DFT results

An O atom (bonded to 1 In and 2 Ga; 3.00 Å from the defect) at an O vacancy (charge 0; the missing O was bonded to 2 Ga and 1 Zn; nearest metals Ga at 1.6 Å, Ga at 1.7 Å, Zn at 2.6 Å, Ga at 3.3 Å and Zn at 3.5 Å) in low-density amorphous structure of InGaZnO4 at 5.24 grams per cubic centimetre was studied in HSE06 on r²SCAN geometries (remark: such values missed their lab check; a learned potential made the glass), where its C_Q(¹⁷O) equals 5.83 MHz.

An O atom (bonded to 2 In, 1 Ga and 1 Zn at 1.82 to 2.50 Å) in amorphous In-Ga-Zn oxide (In:Ga:Zn = 3:1:2) (defect-free, quenched sample 7) was studied in r²SCAN with semicore states (remark: such values missed their lab check; a learned potential made the glass), where its C_Q(¹⁷O) equals -3.09 MHz.

Within r²SCAN with semicore states, an O atom (bonded to 3 In at 2.05 to 2.07 Å) in a-In2O3 (no defects, quench #3) (remark: such values missed their lab check; a learned potential made the glass) is found to have a C_Q(¹⁷O) of 3.60 MHz.

An O atom (bonded to 2 In, 1 Ga and 1 Zn; 3.23 Å from the defect) at interstitial H (charge +1; as a hydroxyl; nearest metals Ga at 2.4 Å, In at 2.5 Å, Zn at 2.6 Å, In at 2.6 Å and Zn at 3.0 Å) in In-Ga-Zn oxide (amorphous, 2:1:1 metal atomic ratio) was studied in r²SCAN (remark: such values missed their lab check; a learned potential made the glass), where its C_Q(¹⁷O) equals -3.20 MHz and its η (EFG) equals 0.68.